First-principles data

ωB97M-V//r²SCAN+rVV10 gives the reaction O-H* + InMe3 → O-InMe2* + CH4 (InMe3 = trimethylindium) at a full inhibitor layer of (dimethylamino)trimethylsilane (bound by SiMe3(NMe2) + H* → SiC3H9* + C2H7N; 2.7 per nm²) on amorphous Al$_{2}$O$_{3}$ with 7.2×10¹⁴ OH/cm² (slab cell with a surface area of 1.11 nm²) (remark: not checked against measurements; one patch of a glass that a learned potential made; the slab has a lower form) a reaction energy from the separated reactants to the adsorbed products of -2.35 eV.